Computed values

With transition-state theory on r2SCAN+rVV10 (no better than guessing on published processes), we obtain for the initial uptake of isopropoxodimethylaluminium after the inhibitor acetic acid (100 Pa; a layer with a one-molecule gap in each cell wherever it stays) on W(110) (clean) vs. a-SiO2 (4.1 OH nm⁻²) (10 Pa precursor partial pressure) (remark: this method missed its lab check on sticking probabilities; first steps on ideal surfaces, not a film's selectivity; one patch of a glass that a learned potential made; the reference surface relaxed to a lower form; the slab has a lower form; this approach missed its lab check on selectivity; uptake on W(110) is rough) a log10 of the uptake rate on W(110) over that on SiO2 (150 °C) of -17.0 and a log10 of the uptake rate on W(110) over that on SiO2 (250 °C) of -15.1.
Calculations on the reaction acac* → CH3C(O)CC(CH3)O* + H* on Mo(110) (acac: acetylacetonate) with harmonic transition-state theory on rev-vdW-DF2 (remark: this method missed its lab check on barriers) yield a log10 of the forward rate constant in s⁻¹ (200 °C) of 9.3, a log10 of the forward rate constant in s⁻¹ (300 °C) of 10.0, a log10 of the forward rate constant in s⁻¹ (400 °C) of 10.5 and a log10 of the backward rate constant in s⁻¹ (300 °C, per site at unit coverages) of 3.8.
Calculations on an O atom (bonded to 4 In; 2.80 Å from the defect) at an O vacancy holding two H (charge +2; as one H on metal and a hydroxyl; the missing O was bonded to 2 In, 1 Ga and 1 Zn; nearest metals In at 2.1 Å, Zn at 2.2 Å, In at 2.2 Å, Ga at 2.4 Å and Ga at 3.7 Å) in amorphous 10:1:1 indium-gallium-zinc oxide with r²SCAN (remark: not checked against measurements; a learned potential made the glass; without the cell's charged background, about 0.2 eV higher per unit of positive charge; with the core hole its sign may differ) yield an initial-state O 1s binding-energy shift (relative to its element's mean in the defect-free film) of 0.63 eV and an initial-state O 1s binding-energy shift (relative to the same atom without the defect) of 0.15 eV.
Calculations on adsorbed CH3CCH on silicon-terminated MoSi2(10-11) (hexagonal polymorph) with r2SCAN+rVV10//rev-vdW-DF2 (remark: the same calculation in rev-vdW-DF2 missed its lab check on binding energies) yield a harmonic free energy of adsorption at 10 Pa (200 °C) of -1.46 eV, a harmonic free energy of adsorption at 10 Pa (300 °C) of -1.18 eV and a harmonic free energy of adsorption at 10 Pa (400 °C) of -0.90 eV.
With transition-state theory on rev-vdW-DF2//r2SCAN+rVV10 (no better than guessing on published processes), we obtain for the initial uptake of WCl5 with no inhibitor on bare TiN(100) versus amorphous SiO2 with 4.1 OH per nm² (precursor at 10 Pa) (remark: this method missed its lab check on sticking probabilities; first steps on ideal surfaces, not a film's selectivity; one patch of a glass that a learned potential made; the slab has a lower form; this approach missed its lab check on selectivity; uptake on TiN(100) may be too high) a log10 of the uptake rate on TiN(100) over that on SiO2 (250 °C) of 1.3, a log10 of the uptake rate on TiN(100) over that on SiO2 (400 °C) of 2.0 and a log10 of the uptake rate on TiN(100) over that on SiO2 (550 °C) of 2.3.
Calculations on the etch step *CoCl + *Cl → CoCl2(g) (the Co is an adatom, and takes Cl from the terrace) on Co(0001) with 7.1 Cl per nm² on its terrace (0.84 nm² cell) with RPBE//r2SCAN+rVV10 (remark: not checked against measurements; the product is barely a minimum) yield a reaction energy (to the adsorbed products, before desorption) of 0.10 eV.
With r²SCAN, we obtain for layered hexagonal (held flat) Al0.67Sc0.33N with Y on 8.33% of the cation sites (clamped to the wurtzite phase's (0001) plane at +2% biaxial strain, one quasi-random Al28Sc16Y4N48 cell) (remark: not checked against measurements) an energy relative to the wurtzite film of 128.3 meV per formula unit.
Calculations on the net reaction Pt(PF3)4 → Pt + 4 PF3 (solid Pt, gas-phase Pt(PF3)4 and PF3) with ωB97M-V with measured sublimation enthalpies (remark: this method missed its lab check) yield a reaction enthalpy at 298 K of 1.40 eV.
With ωB97X-D3(BJ), we obtain for the first-order saddle point along the gas-phase oxidative-addition pathway from IrCl(CO)2 + HCl to IrHCl2(CO)2 (on the singlet potential energy surface) a Cl-H distance (breaking bond) of 1.53 Å, a Cl-H Mayer bond order (breaking bond) of 0.52, a Ir-Cl distance (forming bond) of 2.40 Å, a Ir-Cl Mayer bond order (forming bond) of 0.56, a Ir-H distance (forming bond) of 1.72 Å and a Ir-H Mayer bond order (forming bond) of 0.48.
Calculations on the reaction SiBr2CH3* → CH3* + SiBr2* on Si/Ti-terminated C54-TiSi2(131) (axes a < b < c) with rev-vdW-DF2 (remark: this method missed its lab check; only an estimate, as no saddle converged; a reactant or product has no intact minimum) yield an activation barrier from the adsorbed reactant of 1.48 eV.
With r²SCAN, we obtain for an O atom (bonded to 2 In and 1 Zn; 3.54 Å from the defect) at interstitial H (charge -1; as H on metal; nearest metals Zn at 1.8 Å, In at 1.8 Å, Zn at 3.0 Å, Ga at 3.0 Å and In at 3.0 Å) in amorphous 2:1:2 indium-gallium-zinc oxide (remark: such values missed their lab check; a learned potential made the glass; usually not the lowest form at this charge; includes a lasting rearrangement of the glass) a quadrupole coupling C_Q of ¹⁷O of 5.97 MHz and a field-gradient asymmetry η of 0.13.
Calculations on the RuCl3⁺ + NH2 + 2e⁻ channel in electron ionization of gas-phase RuCl3(NH2) with r2SCAN-D4//ωB97X-D3(BJ) (remark: not checked against measurements) yield a thermochemical threshold energy at 0 K of 11.64 eV.